{"formula": "methylated a-SiO₂ representing SiOCH, with surface densities of 2.8 nm⁻² for Si-CH₃ and 1.4 nm⁻² for OH", "case": "reaction [C2H3O2]* + RuCpEt(CO)2 → [C2H3O2]Ru(C5H5)Et(CO)* + CO (RuCpEt(CO)2 = dicarbonyl(cyclopentadienyl)(ethyl)ruthenium) at a full inhibitor layer of acetic acid (bound by AcOH + OH* → C2H3O2* + H2O; 0.7 per nm²), 1.45 nm² cell", "xc": "optB88-vdW//r2SCAN+rVV10", "remark": "not checked against measurements; an unconfirmed saddle; one patch of a glass that a learned potential made; the slab may have a lower form", "ETS relative to the separated reactants [eV]": 1.67, "ETS − EIS, with the adsorbed state as initial state (IS) [eV]": 2.42}